Simulation summary

## InB7N8 (Amm2)
DFT-LDA results
calculated minimum vertical band gap: 0.730 eV

## Sr2TiRuO6 (P4/mmm)
DFT (PBE) results
mass per unit volume: 5.702 g cm⁻³
⟨dNN⟩: 2.120 Å
a-axis lattice constant: 5.611 Å
c-axis length: 3.886 Å
mean Ti-site bond distance (CN = 6): 1.959 Å

## Al2In3BP6 (Cm)
SevenNet-0 (machine-learned potential) results
volume per atom: 21.5 A^3/atom

## GaIn2Se2S2 (P3m1), 4 GPa
r2SCAN+D3(BJ) results
volume per atom: 23.5 A^3/atom

## Ru6Ge2Si (P-6), -0.5% biaxial strain in the (0001) plane
PET-OMAD-S (machine-learned potential) results
volume per atom: 13.7 A^3/atom

## HfSrO3 (Pm-3m), 20 GPa
rev-vdW-DF2 results
mh* (harmonic average over directions): 1.108 m_e

## rutile VO2 (P4_2/mnm)
DFT (PBE) results
magnetic moment per atom: 0.33 Bohr magnetons per atom

## ordered CdSe0.25Te0.75 (P3m1), +2% biaxial strain parallel to (0001)
bond-order (force field) results
E(ε) − E(0): 5.820 meV per atom
⟨σ∥⟩ (tension positive): 1.415 GPa

## HgPb2SeTe2 (P-3m1)
DFT (PBE) results
remark: without LO-TO splitting
highest phonon wavenumber at q = 0 (without LO–TO splitting): 120 1/cm

## AlBaSiH (P3m1), -1% biaxial strain parallel to (0001)
DFT-LDA results
volume per atom: 19.7 A^3/atom

## Sb2O3 (Fdd2)
PBE+D4 results
remark: doubtful
effective mass of electrons: 1.13 m_e

## CuAgTi2 (P4mm)
DFT (PBEsol) results
calculated electronic band gap: 0.00 eV